rev-vdW-DF2 run on CCHC(C)CHCHCC adsorbed on Ru(0001) with an O precoverage of 3.9 nm⁻², 1.02 nm² cell (remark: the layer rearranges into a higher form than its reference, and a lower one may exist) finished: shortest bond from adsorbate C to surface Ru = 1.92 Å, longest C-C bond length within the adsorbate = 1.48 Å
rev-vdW-DF2 run on HCOOH/RuAl(110), clean surface, coverage 1.00 per nm², intact (remark: at best metastable, as a reacted form is lower in r2SCAN+rVV10) finished: shortest bond from adsorbate C to surface Ru = 2.06 Å
rev-vdW-DF2 run on adsorbed CHOH on the Ru/Si-terminated (110) surface of CsCl-type RuSi finished: shortest bond from adsorbate C to surface Ru = 1.96 Å, C-H bond length within the adsorbate = 1.10 Å, C-O bond length within the adsorbate = 1.32 Å, O-H bond length within the adsorbate = 0.99 Å